Y4TiSb5 (R-3m) / r2SCAN+rVV10 / density 6.05 g/cc / E_compound − E_competing phases 53 meV per atom / atomisation energy per atom 4.81 eV atom⁻¹ / DOS at the Fermi level 0.19 per eV per atom